Compound & Case & Theory & Remark & Result \\
\hline
amorphous Ga-Zn-O with Ga:Zn = 1:5 & O atom (bonded to 4 Zn; to 5 Zn without the defect; 2.54 Å from the defect) at an O vacancy (charge +2; the missing O was bonded to 1 Ga and 2 Zn; nearest metals Ga at 2.4 Å, Zn at 2.7 Å, Zn at 2.7 Å, Zn at 2.7 Å and Zn at 2.8 Å) & HSE06 on r2SCAN geometries & such values missed their lab check; a learned potential made the glass & ¹⁷O QCC (C_Q) -2.39 MHz \\
non-crystalline HfO$_2$ layer over a non-crystalline InGaZn$_4$O$_7$ underlayer & Hf atom (bonded to 7 O at 1.96 to 2.43 Å; 1.9 Å from the defect's centre; 4.8 Å into the amorphous HfO2 from the interface) at an O vacancy (charge +2; 3.7 Å into the amorphous HfO2 from the interface) in a stack & HSE06 ΔSCF & atoms' shifts narrowly missed their lab check; one small model of the interface; includes a wider rearrangement of the stack; atoms move off their sites; the defect has rebonded away from its first site; the frozen core made Hf's shifts 21% too large in test molecules & E$_B$ − ⟨E$_B$⟩ for Hf 4f (average taken inside the amorphous HfO$_2$ without the defect) 0.58 eV \\
reactant complex of the gas-phase ligand exchange Sn(N(CH3)2)4 + SiH2Cl2 → Sn(N(CH3)2)3Cl + SiH2ClN(CH3)2 & singlet & PBE0-D3(BJ)//ωB97X-D3(BJ) & not checked against measurements & enthalpy relative to the separated reactants at 298 K -38.6 kJ mol⁻¹ \\
the reaction Si2Cl6* → SiCl2SiCl3* + Cl* on Ni-terminated δ-Ni2Si(100) (axes b < a < c) precovered with 1.9 PF3 per nm² & 1.05 nm² cell & RPBE//rev-vdW-DF2 & the clean surface's value is doubtful & coverage-induced shift of the transition-state energy from its clean-surface value, both relative to the gas phase 0.71 eV \\
O_i point defect near the interface of a-SiO$_2$ on a-InGaZnO$_4$ & 4.7 Å into the amorphous InGaZnO4 from interface 1, bonded to 1 In + 1 O + 1 Zn at charge +2, bonded to 1 Ga + 1 In + 1 Zn at charge -2 & HISS & one site in one model; not converged with the cell's size; its depth differs with its charge; the same calculation in HSE06 missed its lab check & spacing of the (q/q−1) and (q+1/q) charge transition levels, U_eff = ε(q/q−1) − ε(q+1/q), at q = +1 -0.05 eV; spacing of the (q/q−1) and (q+1/q) charge transition levels, U_eff = ε(q/q−1) − ε(q+1/q), at q = 0 1.58 eV \\
Ag(111) (clean surface) & ordered monolayer of the phosphonic acid C6H7O3P (R-PO(OH)2 → RPO3* + H2, R = phenyl), 3.47 molecules per nm², 1 per cell & r2SCAN+rVV10 on rev-vdW-DF2 geometries & not checked against measurements & average reaction energy per adsorbate (uncoated surface and gas as reference, negative = favourable) -0.56 eV; work function of the bare surface 4.51 eV \\
scission of the B–O bond in the borosilicate glass model cluster BF$_2$-OSi(OH)$_3$ by aqueous H$_2$PO$_4$⁻ & 3 further explicit waters, etchant at 1 mol/L, associative path & LC-ωPBE-D3(BJ)/SMD//B3LYP-D4 & this method missed its lab check & Gibbs free energy of association of the separated reactants into the reactant complex at 25 °C -0.8 kJ mol⁻¹; Gibbs free energy change for forming the intermediate adduct from the separated reactants at 25 °C -64.6 kJ mol⁻¹; free energy of the product complex with respect to the isolated reactants at 25 °C -63.0 kJ mol⁻¹ \\
zinc-blende gallium(III) arsenide & interstitial Rh (Rh$_\text{i}$), in its lowest form at each charge & HSE & - & acceptor ionization energy (0/−) 1.03 eV; dε(0/-1)/dP, referenced to the VBM 8 meV/GPa; shift per unit pressure of the (0/-1) trap depth measured from the conduction band edge, E$_C$ − E$_T$ 109 meV/GPa \\
elementary step SiCl$_3$OC(CH$_3$)(CHC(CH$_3$)(O))(ads) → SiCl$_2$OC(CH$_3$)(CHC(CH$_3$)(O))(ads) + Cl(ads) on ScSi(010) with Sc/Si termination, indexed with axes c < a < b & - & harmonic transition-state theory on rev-vdW-DF2 & this method missed its lab check on barriers; it probably has a faster way to split & log10(k$_{rev}$/s⁻¹) at 300 °C, per site at unit coverages -9.0; log10 of the reaction probability per gas-surface collision at 300 °C 0.0 \\
the gas-phase oxidative addition Ru(dmbd)(CO)2 + PH3 → RuH(dmbd)(PH2)(CO)2 & dmbd: 2,3-dimethylbutadiene & PBE0-D3(BJ)//ωB97X-D3(BJ) & the same calculation in ωB97M-V missed its lab check on transition metals' reaction enthalpies; a species has a lower, rearranged form & 298 K reaction enthalpy -60.3 kJ mol⁻¹ \\
amorphous In-Zn-O with In:Zn = 1:3 & Zn atom (bonded to 4 O; 2.95 Å from the defect) at an O vacancy holding one H (charge +1; as H on metal; the missing O was bonded to 4 Zn; nearest metals Zn at 1.9 Å, Zn at 2.0 Å, Zn at 2.0 Å, Zn at 3.0 Å and Zn at 3.5 Å) & r²SCAN & such values missed their lab check; a learned potential made the glass & zinc-67 quadrupolar coupling C_Q 30.9 MHz; electric field gradient asymmetry parameter 0.34 \\
clean β-Ga$_2$O$_3$(010) slab & N atom (in C2H6N; bonded to 2 C, and to 2 Ga of the surface) of reacted SiMe2(NMe2)2 (split into C4H12NSi (on Ga and O) and C2H6N (on Ga)), coverage 0.73 per nm² & HSE06 ΔSCF on r2SCAN+rVV10 geometries & not checked against measurements; the surface is metastable, as it has a lower form; other products may be lower & ΔBE(N 1s) relative to N bonded to 2 C and 1 Si in Me2Si(NMe2)2(g) 1.38 eV \\